DFT results

rev-vdW-DF2 run on reaction Ru(acac)2(CO)2* → Ru(acac)(CO)2* + acac* on Al-terminated RuAl(100) precovered with 11.2 H per nm², 1.61 nm² cell, acac: acetylacetonate (remark: the saddle is mainly another motion than the bond's breaking) finished: dTS(Ru-C), breaking bond = 3.67 Å, magnitude of the TS imaginary frequency with the slab atoms held fixed = 31 cm⁻¹, net Bader charge of the adsorbate at the transition state = -3.47 e, zero-point energy contribution to the forward activation barrier = -0.01 eV